Simulation summary

MgC20N2F28 (No. 2) was studied in r2SCAN+rVV10, where its nearest neighbours (C–F) equals 1.32 Å, its nearest neighbours (C–N) equals 1.40 Å and its nearest neighbours (Mg–N) equals 2.00 Å.

Within r2SCAN+U+rVV10, CsCoRuCl6 (No. 5) is found to have a volume of 29.0 Å³/atom.

TiV (No. 129) was studied in r2SCAN, where its interband ε2 (0.5 eV) equals 71, its interband ε2 (0.75 eV) equals 44, its interband ε2 (1 eV) equals 31, its interband ε2 (1.25 eV) equals 23, its interband ε2 (1.5 eV) equals 19 and its interband ε2 (2 eV) equals 18.

Within r2SCAN, ZrTi4In3 (No. 123) is found to have a plasma frequency of 2.17 eV, a rms Fermi velocity of 2.24 ×10⁵ m/s, a resistivity times mean free path of 24.5 ×10⁻¹⁶ Ω m², a lowest plasma frequency of 1.14 eV, a highest plasma frequency of 2.54 eV and a resistivity times mean free path along best axis of 18.1 ×10⁻¹⁶ Ω m².

YbRhB4 (No. 55) was studied in r2SCAN, where its unscreened plasma energy of free electrons equals 2.02 eV, its least unscreened plasma energy over polarisations equals 1.81 eV, its lowest plasmon equals 19.62 eV, its sunlight absorbed by an opaque piece equals 52 %, its daylight through a 10 nm film equals 28 % and its width of hyperbolic range equals 0.00 eV.

Within r2SCAN+rVV10, VP2Se6 (No. 146) is found to have a volume of 24.5 Å³/atom.

Within r2SCAN, ScMn5Ga7 (No. 44) is found to have a mean Bader basin volume (Sc) of 12.2 Å³, a mean Bader basin volume (Mn) of 13.3 Å³ and a mean Bader basin volume (Ga) of 17.2 Å³.

Ag3Ga2 (No. 62) was studied in r2SCAN, where its colour CIELAB (L*) equals 91, its colour CIELAB (a*) equals 2, its colour CIELAB (b*) equals 1 and its colour CIELAB (C*) equals 2.